r2SCAN predicts that V2W2Mo5 [P-1] has a Vzz at the V nucleus of -0.51 ×10²¹ V/m², a V quadrupolar asymmetry parameter ηQ of 0.08, a V quadrupolar coupling constant CQ (absolute value) of 0.637 MHz, a highest zero-field quadrupole resonance frequency of the V nuclei of 0.136 MHz, a Vzz at the W nucleus of -3.40 ×10²¹ V/m² and a W quadrupolar asymmetry parameter ηQ of 0.73.